Calculated properties

When Sn₃SiSe₈ (P3̄m1) (-0.75% (0001) biaxial strain) is calculated with HSE06@PBE (remark: doubtful: the step to a band edge, which was taken from another method's bands, may not hold here), the calculated band gap Eg is 0.89 eV.
When beta-Y₂Si₂O₇ (C2/m) is calculated with DFT (PBE), the calculated band gap Eg is 4.90 eV.
When Mg₂CdZnO₄ (P4/mmm) (-1.5% (001) biaxial strain) is calculated with revTPSS, the calculated band gap Eg is 0.17 eV.
We ran DFT (PBEsol) on ZnTe (P6₃mc) and found that its calculated band gap Eg is 1.24 eV. In experiments on ZnTe (zinc blende, F-43m), the band gap is 2.25 eV.